DFT results

- Ge(100)-(2×1), with one F on each dimer atom, etch step (*Ge)2(*GeF)GeF + H(g) → (*Ge)2GeHF + *GeF• (H• breaking the Ge-Ge dimer bond), 1.28 nm² cell: RPBE//r2SCAN+rVV10 (remark: not checked against measurements) energy of reaction (infinitely separated reactants to product) -1.57 eV
- the reaction Ni(CH2CHCH)* → Ni* + CH2CHCH* on Al-terminated Ni2Al3(10-11): rev-vdW-DF2 (remark: this method puts whole depositions too far uphill) energy change of the surface reaction, each species adsorbed on its own 0.16 eV
- elementary step SiH2Cl2* → SiHCl2* + H* on the Co/Si-terminated CoSi(100) surface precovered by 0.6 iPr-dad nm⁻², 1.56 nm² cell, iPr-dad: 1,4-diisopropyl-1,4-diazabutadiene: rev-vdW-DF2 (remark: not checked against measurements; an adsorbed state may be short-lived) energy change of the surface reaction, each species adsorbed on its own -0.11 eV
- reaction cyclo[C(CH3)CH2CH2CHCH]* → MeCpH* + H* on Hf/N-terminated HfN(100), MeCpH: 1-methylcyclopentadiene: rev-vdW-DF2 (remark: not checked against measurements) energy change of the surface reaction, each species adsorbed on its own 0.06 eV
- the reaction SiBrCl2* → SiCl2* + Br* on Mo/Si-terminated tetragonal MoSi2(110): optB88-vdW//rev-vdW-DF2 (remark: not checked against measurements) energy change of the surface reaction, each species adsorbed on its own -0.13 eV
- reaction ZrCpCl2* + AlH3Cl* → ZrHCpCl2* + AlH2Cl* on Al-terminated D023-ZrAl3(110): rev-vdW-DF2 (remark: this method puts whole depositions too far uphill) energy change of the surface reaction, each species adsorbed on its own -0.48 eV
- the reaction Al(N(CH3)2)2F* → Al(N(CH3)2)F* + N(CH3)2* on Al/Ru-terminated RuAl(110): r2SCAN+rVV10//rev-vdW-DF2 (remark: this method puts whole depositions too far uphill; the slab's lower magnetic state isn't used) energy change of the surface reaction, each species adsorbed on its own 0.45 eV
- the reaction SiClCH2CHCH2* → CH2CHCH2* + SiCl* on Ni/Si-terminated NiSi(010) (axes b < a < c): RPBE//rev-vdW-DF2 (remark: not checked against measurements) energy change of the surface reaction, each species adsorbed on its own -0.11 eV